First-principles data

| formula | space group | system | functional | remark | result |
|---|---|---|---|---|---|
| lithium peroxide (Li₂O₂) | #71 | holes | HSE06 + spin-orbit coupling | - | Seebeck coefficient α for a doping density of 1e+18/cm³ at 300 K 605 uV/K; Seebeck coefficient α for a doping density of 1e+19/cm³ at 300 K 407 uV/K; Seebeck coefficient α for a doping density of 1e+20/cm³ at 300 K 218 uV/K; Seebeck coefficient α for a doping density of 1e+21/cm³ at 300 K 77 uV/K |
| zircon-type scandium arsenate | - | holes | r2SCAN + spin-orbit coupling | - | Seebeck coefficient α for a doping density of 1e+18/cm³ at 300 K 679 uV/K; Seebeck coefficient α for a doping density of 1e+19/cm³ at 300 K 481 uV/K; Seebeck coefficient α for a doping density of 1e+20/cm³ at 300 K 289 uV/K; Seebeck coefficient α for a doping density of 1e+21/cm³ at 300 K 139 uV/K |
| CaO₅Ti₂ | #5 | holes | r2SCAN + spin-orbit coupling | The holes are so heavy that they may hop rather than move in bands, which the calculation assumes | Seebeck coefficient α for a doping density of 1e+18/cm³ at 300 K 707 uV/K; Seebeck coefficient α for a doping density of 1e+19/cm³ at 300 K 509 uV/K; Seebeck coefficient α for a doping density of 1e+20/cm³ at 300 K 310 uV/K; Seebeck coefficient α for a doping density of 1e+21/cm³ at 300 K 105 uV/K |
| zinc triflate (ZnC₂S₂O₆F₆) | #148 | conduction electrons | r2SCAN + spin-orbit coupling | - | Seebeck coefficient α for a doping density of 1e+18/cm³ at 300 K -571 uV/K; Seebeck coefficient α for a doping density of 1e+19/cm³ at 300 K -373 uV/K; Seebeck coefficient α for a doping density of 1e+20/cm³ at 300 K -176 uV/K; Seebeck coefficient α for a doping density of 1e+21/cm³ at 300 K -40 uV/K |
| BBaF₁₀P | #189 | holes | r2SCAN + spin-orbit coupling | The holes are so heavy that they may hop rather than move in bands, which the calculation assumes | Seebeck coefficient α for a doping density of 1e+18/cm³ at 300 K 780 uV/K; Seebeck coefficient α for a doping density of 1e+19/cm³ at 300 K 582 uV/K; Seebeck coefficient α for a doping density of 1e+20/cm³ at 300 K 383 uV/K; Seebeck coefficient α for a doping density of 1e+21/cm³ at 300 K 186 uV/K |
| Mg₂N₃Ta | #36 | holes | r2SCAN + spin-orbit coupling | - | Seebeck coefficient α for a doping density of 1e+18/cm³ at 300 K 695 uV/K; Seebeck coefficient α for a doping density of 1e+19/cm³ at 300 K 497 uV/K; Seebeck coefficient α for a doping density of 1e+20/cm³ at 300 K 302 uV/K; Seebeck coefficient α for a doping density of 1e+21/cm³ at 300 K 126 uV/K |
| Ca₂GeS₄ | #62 | conduction electrons | r2SCAN + spin-orbit coupling | - | Seebeck coefficient α for a doping density of 1e+18/cm³ at 300 K -585 uV/K; Seebeck coefficient α for a doping density of 1e+19/cm³ at 300 K -387 uV/K; Seebeck coefficient α for a doping density of 1e+20/cm³ at 300 K -197 uV/K; Seebeck coefficient α for a doping density of 1e+21/cm³ at 300 K -48 uV/K |
| rhombohedral Al4C3 | R-3m | holes | r2SCAN + spin-orbit coupling | - | Seebeck coefficient α for a doping density of 1e+18/cm³ at 300 K 670 uV/K; Seebeck coefficient α for a doping density of 1e+19/cm³ at 300 K 472 uV/K; Seebeck coefficient α for a doping density of 1e+20/cm³ at 300 K 275 uV/K; Seebeck coefficient α for a doping density of 1e+21/cm³ at 300 K 93 uV/K |
| Ba2Ca2BiSbO | I4mm | holes | r2SCAN + spin-orbit coupling | The undoped crystal's own electrons and holes change the coefficient by 10 μV/K or more up to 10¹⁹ per cm³ at 600 K and up to 10¹⁹ at 900 K, and the second set's often at heavier doping and lower temperature too. Those values hang on the gap, and on giving electrons and holes the same relaxation time. r2SCAN usually makes a gap too narrow. HSE06 gives these bands a gap of 0.39 eV | Seebeck coefficient α for a doping density of 1e+18/cm³ at 300 K 347 uV/K; Seebeck coefficient α for a doping density of 1e+19/cm³ at 300 K 171 uV/K; Seebeck coefficient α for a doping density of 1e+20/cm³ at 300 K 48 uV/K |
| ottemannite tin sesquisulfide | #62 | holes | r2SCAN + spin-orbit coupling | The undoped crystal's own electrons and holes change the coefficient by 10 μV/K or more up to 10¹⁹ per cm³ at 900 K, and the second set's often at heavier doping and lower temperature too. Those values hang on the gap, and on giving electrons and holes the same relaxation time. r2SCAN usually makes a gap too narrow. HSE06 gives these bands a gap of 1.24 eV | Seebeck coefficient α for a doping density of 1e+18/cm³ at 300 K 541 uV/K; Seebeck coefficient α for a doping density of 1e+19/cm³ at 300 K 345 uV/K; Seebeck coefficient α for a doping density of 1e+20/cm³ at 300 K 165 uV/K; Seebeck coefficient α for a doping density of 1e+21/cm³ at 300 K 31 uV/K |
| BaS | Pm-3m | electrons | HSE06 + spin-orbit coupling | - | Seebeck coefficient α for a doping density of 1e+18/cm³ at 300 K -468 uV/K; Seebeck coefficient α for a doping density of 1e+19/cm³ at 300 K -272 uV/K; Seebeck coefficient α for a doping density of 1e+20/cm³ at 300 K -104 uV/K; Seebeck coefficient α for a doping density of 1e+21/cm³ at 300 K -27 uV/K |
| Ag2CrO4 | Fd-3m | electrons | r2SCAN + spin-orbit coupling | The undoped crystal's own electrons and holes change the coefficient by 10 μV/K or more up to 10¹⁸ per cm³ at 900 K, and the second set's often at heavier doping and lower temperature too. Those values hang on the gap, and on giving electrons and holes the same relaxation time. r2SCAN usually makes a gap too narrow. HSE06 gives these bands a gap of 2.42 eV | Seebeck coefficient α for a doping density of 1e+18/cm³ at 300 K -737 uV/K; Seebeck coefficient α for a doping density of 1e+19/cm³ at 300 K -539 uV/K; Seebeck coefficient α for a doping density of 1e+20/cm³ at 300 K -345 uV/K; Seebeck coefficient α for a doping density of 1e+21/cm³ at 300 K -171 uV/K |